Calculated properties

At the GFN1-xTB (tight binding) level, Al2PAs (Pmc21) shows an atomic volume of 21 Å³ per atom.
According to rev-vdW-DF2, Ta₂TiC₃ (Immm) has an atomic volume of 11 Å³ per atom.
At the rSCAN level, RbLiCdS₂ (I4̄m2) shows an atomic volume of 24 Å³ per atom.
According to r2SCAN, PtAuZn (I4mm) has an atomic volume of 15 Å³ per atom.